First-principles data

(110)-oriented cubic intermetallic Ti2WAl surface in Fm-3m, cubic, film thickness 8.9 Å
functional: HSE12
remark: doubtful: it includes the strain energy of another functional's geometry
surface energy: 2.5 J/m²

(010)-oriented monoclinic CdSiPAs surface in Cc, monoclinic, film thickness 12.2 Å
functional: PBEsol+D3
remark: doubtful: it includes the strain energy of another functional's geometry
surface energy: 0.9 J/m²

(11-20)-oriented rhombohedral intermetallic PtAg3 surface in R-3m, rhombohedral, film thickness 5.6 Å
functional: HSE06
remark: doubtful: it includes the strain energy of another functional's geometry
surface energy: 1.2 J/m²

tetragonal VO (vanadium oxide) in P4/nmm, tetragonal, (001)-oriented surface, film thickness 4.5 Å
functional: mBEEF
remark: doubtful
surface energy: -0.1 J/m²

(100)-oriented orthorhombic intermetallic PdGa3 surface in Cmcm, orthorhombic, film thickness 5.1 Å
functional: PET-MAD-S 1.6 (machine-learned potential)
surface energy: 0.9 J/m²

AuAg in Pmma, (001) surface, 10.0 Å film
functional: EAM (force field)
surface energy: 1.2 J/m²

monoclinic SrRuSi2 (strontium ruthenium silicide) in P21/m, monoclinic, (100)-oriented surface, film thickness 9.0 Å
functional: HSE06
remark: doubtful: it includes the strain energy of another functional's geometry
surface energy: 1.0 J/m²

Pt4Pd4Bi in I4/mmm, (100) surface, 4.2 Å film
functional: PBEsol
surface energy: 2.0 J/m²

tetragonal SrRuRhP2 (strontium ruthenium rhodium phosphide) in I-4m2, tetragonal, (100)-oriented surface, film thickness 3.9 Å
functional: HSE06
remark: doubtful: it includes the strain energy of another functional's geometry
surface energy: 1.4 J/m²

(100)-oriented tetragonal intermetallic Hf4Ru3Ir surface in I4/mmm, tetragonal, film thickness 4.6 Å
functional: HISS
remark: doubtful: it includes the strain energy of another functional's geometry
surface energy: 2.4 J/m²

(100)-oriented monoclinic H2V2O5 surface in C2/m, monoclinic, film thickness 11.9 Å
functional: PBEsol
surface energy: 0.4 J/m²

RbAlO2 in I-42d, (110) surface, 7.9 Å film
functional: WC
remark: doubtful: it includes the strain energy of another functional's geometry
surface energy: 1.3 J/m²